Computed values

Task: estimate the r²SCAN+rVV10 result for Ag2RbS4Ta (Ama2).
Answer: cell volume per atom 27.1 Å3/atom

Task: estimate the r²SCAN result for AlCuFeSe4 (P4122).
Answer: cell volume per atom 19.7 Å3/atom